Calculated properties

| formula | case | functional | remark | mean ICOHP of the intact back bonds to Mo before the modification (surface Mo bonded to 1 N of the added atoms) [eV] | mean ICOHP of the intact back bonds to Mo after the modification (surface Mo bonded to 1 N of the added atoms) [eV] |
|---|---|---|---|---|---|
| molybdenum (211) surface, bare before adsorption, with 1.0 × 10¹⁴ N atoms/cm² adsorbed | 0.97 nm² surface cell | r2SCAN+rVV10 | from a provisional projection; r2SCAN+rVV10's magnetism here may be an artefact | -2.40 | -2.03 |